Computed values

1. La2STeH2 (P-3m1), +3% uniaxial strain along [1-100], other dimensions held: HSE06 mean electron mass 0.32 electron masses
2. LaTaN2O (Fmmm): r2SCAN mean electron mass 0.38 electron masses
3. rhombohedral KYIn2Cl6 (R3), [1-100], [0001] shear strain component = +4.5%: SCAN (remark: doubtful) mean electron mass 0.96 electron masses
4. triclinic C9H6FNO3Se (P-1): rVV10 mean electron mass 6.42 electron masses